DFT results

formula  space group  system  theory  cleaving energy [J/m^2]
V3S2  I4/mmm, #139  sheet, number of layers: 1  r2SCAN+D3(BJ)  0.8